formula  symmetry  functional  E_form [eV per atom]  measured
KScTeSe  P1  PET-OMat-S (machine-learned potential)  -1.42  -
rock-salt AlP  Fm-3m  PET-OMat-S (machine-learned potential)  -0.34  AlP (F-43m): formation enthalpy = -166.5 kJ/mol (single crystal, 298 K)